Simulation summary

r2SCAN+rVV10 predicts that a freestanding (100)-oriented rutile SnO2 (P42/mnm) film 6 cation layers thick (2×1 cell, with 3 HF taken up on each face per 30 Å² cell) (remark: not checked against measurements) has a surface stress along the cell's 6.40 Å edge (positive if tensile) of -0.45 N/m, a surface stress perpendicular to the cell's 6.40 Å edge (positive if tensile) of 0.21 N/m and a magnitude of the shear surface stress along the cell's 6.40 Å edge of 0.10 N/m.